Calculations on the (001) surface of rock-salt RbCl [Fm-3m] (16.4 Å film) with HSE06 yield an ionization energy of 6.94 eV.

Calculations on Zn substituting for Ga in In3GaSe3S [P3m1] (1 in 4) with revPBE+D3(BJ) yield a computed widest gap near the Fermi level of 0.416 eV and a computed gap between filled and empty levels of 0.000 eV.

With r2SCAN, we obtain for BaSrTi2O6 [Cm] a computed widest gap near the Fermi level of 2.327 eV and a computed gap between filled and empty levels of 2.327 eV. Experimentally, Ba0.5Sr0.5TiO3 (alloy, Pm-3m) has an optical gap of 3.2 eV (film, spin-coated at 8000 rpm on Si(100), annealed 850 C, reflectance Tauc plot).

Calculations on the (11-20) face of ordered Zr0.5Ti0.5N [R-3m] (6.2-Å-thick slab) with LDA (remark: doubtful) yield a density of states within about 0.2 eV of the Fermi level of 0.525 states/eV per atom.

With PBEsol, we obtain for the (001) surface of rock-salt ThN [Fm-3m] (7.7 Å film) a surface energy of 1.37 J/m2.

With PBE, we obtain for a neutral O vacancy (site 5 of 8) in HfZr2TiO8 [Pm] (24-atom cell, from the pure elements) a defect formation energy of 4.45 eV.

Calculations on a sheet of CdGeBr6 with PBE yield an ionization energy of 6.90 eV.

Calculations on the (11-20) surface of Al2PSb [P3m1] (8.2 Å film) with PBE yield an electron affinity of 3.91 eV.

Calculations on Zn5CdS2Se4 [R3] with MACE-MPA-0 (machine-learned potential) yield an elastic Debye temperature of 260.0 K.

With PBEsol, we obtain for Ni2CuAl3 [Cmmm] a lattice constant a of 4.082 Å, a lattice constant b of 12.27 Å and a lattice constant c of 2.893 Å.

With HSEsol, we obtain for an atomically thin sheet of antimony trisulfide (Sb2S3) [R-3m] (3-layer) a computed smallest direct gap of 0.669 eV. Experimentally, bulk Sb2S3 (Pnma) has a smallest direct gap of 1.72 eV (single crystal, optical absorption).

Calculations on Ge2Sb4Se3Te5 [Cm] with LDA yield a computed band gap of 0.37 eV.